At the DFT (r2SCAN) level, tetragonal Nd$_3$Si$_6$N$_{11}$ in #100 shows a static ε$_r$ of 13.0.
According to a learned potential, on slabs that it relaxed and DFT didn't, trigonal Li$_4$Ta$_4$O$_9$ in #162 has an average surface energy of the equilibrium crystal shape from slabs relaxed with a machine-learned potential rather than DFT of 0.85 J/m², a Wulff area fraction of the main facet family from slabs relaxed with a machine-learning potential but not with DFT of 68 %, an equilibrium morphology flatness from MLFF-optimised slabs without DFT re-optimisation of 3.96, an elongation of the equilibrium crystal shape from slabs relaxed with a machine-learned potential rather than DFT of 1 and a Wulff particle sphericity Ψ (surface slabs relaxed by a machine-learning force field, not DFT) of 0.65.
At the r2SCANh level, monoclinic TlAgZn$_7$Be$_7$S$_{16}$ in #8 shows a mean atomic volume of 17.9 Å³ per atom.
According to DFT (r2SCAN), tetragonal HfNi$_4$As$_2$ (201) in #136 (NM calculation) has a surface formation energy of 1.57 J/m².
At the G₀W₀@r2SCAN level, 14H-silicon carbide in #156 shows a computed direct QP gap (G₀W₀+SOC) of 4.25 eV and a computed ΔE$_g$ (direct minus fundamental, SOC-corrected G0W0) of 1.21 eV.
According to hybrid DFT (HSE06), ThP2O7 in Pa-3 has a computed E$_g$ (direct) of 7.40 eV and a computed E$_g$^SOC of 7.34 eV.
According to hybrid DFT (HSE06), orthorhombic K$_4$NaCuO$_3$ in #71 has a computed E$_g$ (direct) of 2.95 eV.
At the hybrid DFT (HSE06) level, triclinic MgCdZn$_2$Be$_4$Te$_8$ in #1 shows a computed E$_g$ (direct) of 2.76 eV.
According to DFT (r2SCAN), trigonal V$_6$CN in #149 has a mass density of 5.99 g/cm3, a formation energy ΔE$_{cp}$ relative to the most competing phases of 92 meV per atom, an atomization energy per atom of 5.60 eV atom⁻¹ and an electronic DOS g(E$_F$) of 1.07 per eV per atom.
According to r2SCAN+rVV10, orthorhombic GdMnSc$_{22}$Te$_{12}$Se$_{24}$ in #25 (remark: the magnetic order is undecided) has a maximum on-site magnetic moment of 6.99 Bohr magnetons, a saturation magnetic polarisation J$_s$ of 0.08 T and an energy gain of the FM state over the most stable alternative spin configuration of 0.0 meV per magnetic atom.
At the r2SCAN+rVV10 level, trigonal Hg$_2$Tl$_7$ in #164 shows a mass density of 11.96 g/cm3, a formation energy ΔE$_{cp}$ relative to the most competing phases of 7 meV per atom, an atomization energy per atom of 2.00 eV atom⁻¹ and an electronic DOS g(E$_F$) of 0.41 per eV per atom.
At the r2SCAN+rVV10 level, MgZnSn2As4 in I-4 shows a mean atomic volume of 26.1 Å³ per atom.
At the DFT (r2SCAN) level, tetragonal Ba$_3$HfO$_5$ in #140 shows a bulk modulus B$_0$ of 67 GPa.
According to DFT (r2SCAN), rhombohedral La$_4$RuGaTe$_2$ (01$\bar{1}$5) in #166 has a vacuum work function of 2.76 eV.
At the DFT (r2SCAN) level, orthorhombic IrPd$_2$B in #62 shows a mean atomic volume of 12.6 Å³ per atom.
At the r2SCAN+U level, orthorhombic LiMg$_2$AlV$_4$O$_8$ in #21 shows a mass density of 4.54 g/cm3.
At the DFT (r2SCAN) level, rhombohedral rubidium hexafluorotantalate in #148 shows a net magnetization of 0.00 μ_B/atom.
According to r2SCAN0, triclinic Ba$_{24}$AuZr$_5$O$_{36}$ in #1 (remark: the magnetic order is undecided) has a maximum on-site magnetic moment of 0.87 Bohr magnetons and a saturation magnetic polarisation J$_s$ of 0.01 T.
At the DFT (r2SCAN) level, cubic Co$_2$ZrIn (110) in #225 shows a vacuum work function of 4.27 eV.
At the r2SCANh level, tetragonal zircon BiVO4 in I41/amd shows a computed E$_g$ (direct) of 3.60 eV, a mass density of 6.31 g/cm3 and a formation energy ΔE$_{cp}$ relative to the most competing phases of -61 meV per atom. In experiments on it, the density is 6.25 g/cm³ (dreyerite, X-ray).
At the a learned potential, harmonic, on a structure that the potential relaxed and DFT didn't level, orthorhombic gadolinium borate in #62 shows a frequency of the softest zone-centre optic mode with a machine-learning interatomic potential (negative when imaginary) of 69 1/cm, a highest zone-centre mode wavenumber from an ML force field neglecting LO/TO splitting of 1425 1/cm, a lowest phonon frequency at cell-doubling wavevectors from a machine-learning potential (negative if imaginary) of 61 1/cm, a frequency of the most unstable phonon mode with a machine-learned interatomic potential (negative, or 0 if all modes are stable) of 0 1/cm, a maximum phonon frequency (machine-learning potential) of 1435 1/cm and a MLIP-predicted mean phonon wavenumber of 505 1/cm.
According to PBE0, triclinic Lu$_7$YInAl$_7$O$_{24}$ in #2 has a formation energy from the elements of -3.33 eV atom⁻¹.
According to DFT-PBEsol, orthorhombic CaMgCu$_2$Al$_2$ in #65 has a net magnetization of 0.00 μ_B/atom.
At the r2SCAN+U level, trigonal Tl$_2$WO$_6$ in #150 shows a bulk modulus B$_0$ of 126 GPa.